Calculated properties

Compound	Space group	Method	Remark	ΔE_mix vs. I-4 CuHg2BSe4 and I-4 CuZn2BSe4 [meV/atom]
monoclinic Cu2ZnHg3B2Se8	C2	BEEF-vdW	doubtful: it includes the strain energy of another functional's geometry	-0.774
monoclinic Cu2Zn3HgB2Se8	C2	HSE	doubtful: it includes the strain energy of another functional's geometry	-1.482